crystal & space group & case & method & remark & result \\
\hline
TiRu5Al4 & P4/mmm & - & DFT (PBEsol) & - & DOS within ~0.4 eV of E$_{F}$ 0.670 states/eV per atom \\
SnPtS2Te2 & Imm2 & - & BEEF-vdW & - & DOS within ~0.4 eV of E$_{F}$ 0.228 states/eV per atom \\
Al$_{2}$Ni$_{4}$Hf$_{4}$SbAs & I$\bar{4}$ & - & r2SCAN meta-GGA & - & bulk elastic modulus 142 GPa \\
Al$_{4}$Cu$_{3}$PtLa$_{2}$ & P$\bar{4}$m2 & Tl incorporated on the Al sublattice (site 2 of 3), sublattice concentration 1/16 & DFT (PBEsol) & - & substitution energy 0.72 eV \\
Al$_{5}$CuTi & R3m & - & r²SCAN+D3(BJ)-ATM & - & DOS within ~0.4 eV of E$_{F}$ 0.547 states/eV per atom \\
Ga$_{2}$In$_{5}$Sb$_{7}$ & I$\bar{4}$m2 & S incorporated on the Sb sublattice (site 3 of 4), sublattice concentration 1/14 & r²SCAN+SOC & doubtful: it includes the strain energy of another functional's geometry & substitution energy -0.06 eV \\
LT-PtTiGe & - & Re incorporated on the Ge sublattice, sublattice concentration 1/8 & mTASK & - & net spin magnetic moment per cell 1 μ_B; highest spin moment of any atom 0.821 μ_B \\
HfCoSi2 & Cmcm & (001) surface, 3.9 Å film & HSE06 hybrid DFT & - & theoretical electronic band gap 0.00 eV \\
RhNi4 & I4/m & (100) surface, 8.4 Å film & DFT (PBEsol) & - & DOS within ~0.2 eV of E$_{F}$ 1.531 states/eV per atom; degree of spin polarisation around E$_{F}$ -56.94 %; highest spin moment of any atom 0.815 μ_B \\
PbMg$_{2}$S$_{3}$ & - & (11$\bar{2}$0)-oriented film, approximately 8 Å thick, indexed in the ordered unit cell, with Sn on the outermost Pb sites & HSE03 & - & theoretical electronic band gap 2.08 eV \\
FeMn$_{4}$Ti$_{5}$ & P4/mmm & - & r2SCAN meta-GGA & doubtful & a 3.017 Å; lattice parameter c 15.15 Å; mass per unit volume 6.200 g/cm^3; mean nearest-neighbour distance 2.608 Å; mean nearest-neighbour (NN) distance of iron for a coordination number of 8 2.588 Å \\
UO$_{2}$F$_{2}$ & R$\bar{3}$m & N incorporated on the O sublattice, sublattice concentration 1/14 & rVV10 & - & a 4.250 Å; lattice parameter c 14.95 Å; average distance from the dopant atom to the nearest neighboring atom 1.807 Å; change in average atomic volume 0.075 % \\
AlW$_{6}$Ta & P4/mmm & neutral vacancy on the W sublattice (site 1 of 3), 32-atom supercell, elemental reference states & HSE06 hybrid DFT & doubtful: it includes the strain energy of another functional's geometry & formation energy 2.67 eV \\
Al$_{6}$PAs$_{5}$ & Cm & (010) slab, 12.0-Å-thick slab & HSE06 hybrid DFT & - & electron affinity χ 4.18 eV \\
BeCd3Te3Se & R3m & - & r²SCAN-L & - & m$_{h}$* (harmonic average over directions) 0.379 m_e; enthalpy of mixing ΔH$_{mix}$ from the P$\bar{4}$3m end members BeCd$_{3}$Se$_{4}$ and BeCd$_{3}$Te$_{4}$ 12.39 meV/atom \\
Ni$_{4}$Ta$_{3}$ & I4/mmm & (100) slab, 6.3-Å-thick slab & SOGGA & doubtful: it includes the strain energy of another functional's geometry & surface energy 3.30 J m-2 \\
Zn$_{2}$Mg$_{9}$Sr$_{3}$ & Immm & neutral Mg-on-Zn antisite, 42-atom supercell, elemental reference states & DFT (PBEsol) & - & formation energy 0.21 eV \\
FeNaF$_{3}$ & Pnma & - & WC & - & magnetic moment 0.80 μ_B/atom \\
Ga$_{8}$As$_{5}$Sb$_{3}$ & Pmm2 & neutral vacancy on the Ga sublattice (site 3 of 6), 32-atom supercell, elemental reference states & r²SCAN-L & doubtful: it includes the strain energy of another functional's geometry & formation energy 2.84 eV \\
AgKF$_{3}$ & Pnma & (001) slab, 12.0-Å-thick slab & DFT-LDA & - & DOS within ~0.2 eV of E$_{F}$ 0.237 states/eV per atom \\
NbHf$_{4}$N$_{5}$ & I4/m & - & PBEsol+DMFT & - & largest long-lived d-shell local moment in the paramagnetic state 0.111 μ_B; highest instantaneous on-site magnetic moment of the d electrons 1.600 μ_B \\
CuAg$_{6}$ & R$\bar{3}$m & - & EAM (force field) & - & softest optical mode frequency at q = 0 (negative if unstable) 32.19 1/cm \\
FrHPo & Amm2 & S incorporated on the Po sublattice, sublattice concentration 1/12 & DFT (PBEsol) & - & substitution energy 0.09 eV \\
AgRbO$_{2}$ & C2/c & (100) slab, 6.5-Å-thick slab & vdW-DF-C09 & doubtful: it includes the strain energy of another functional's geometry & surface energy 0.41 J m-2 \\